Meep, on r²SCAN predicts that NaLa3Al6Th4Si6O10 [R3m] has a wire-grid extinction ratio at 365 nm of 32.3 dB and a wire-grid transmittance at 365 nm of 64 %.
an index that was given by hand gives Re3H [R-3c] (gap: HSE06, wavelength: 365, period: 100, width: 30, height: 150) (remark: with an index that was given by hand) a wire-grid extinction ratio at 365 nm of 51.2 dB, a wire-grid transmittance at 365 nm of 60 %, a film's refractive index n at 365 nm of 3.83 and a film's extinction coefficient k at 365 nm of 2.69.
Meep, on r²SCAN with the gap of HSE06 predicts that strontium magnesium antimonide (SrMg2Sb2) [P-3m1] has a wire-grid extinction ratio at 365 nm of 46.6 dB and a wire-grid transmittance at 365 nm of 58 %.
Meep, on r²SCAN with the gap of HSE06 predicts that Sc3Ni2AuSiSb2 [P3m1] has a wire-grid extinction ratio at 365 nm of 39.7 dB and a wire-grid transmittance at 365 nm of 62 %.
Meep, on r²SCAN+U with the gap of HSE06 predicts that Rh2WO6 [P-31m] has a wire-grid extinction ratio at 365 nm of 20.8 dB and a wire-grid transmittance at 365 nm of 69 %.
Meep, on r²SCAN+U with the gap of HSE06 gives lanthanum copper gallium oxide (La3Cu2GaO9) [P-3c1] a wire-grid extinction ratio at 365 nm of 18.5 dB and a wire-grid transmittance at 365 nm of 63 %.
Meep, on r²SCAN with the gap of HSE06 predicts that Ta2Ir2InSb [I-42d] has a wire-grid extinction ratio at 365 nm of 49.6 dB and a wire-grid transmittance at 365 nm of 57 %.
Meep, on r²SCAN+rVV10 with the gap of HSE06 gives Ag3Ru4Te8SBr [P21] a wire-grid extinction ratio at 365 nm of 48.6 dB and a wire-grid transmittance at 365 nm of 60 %.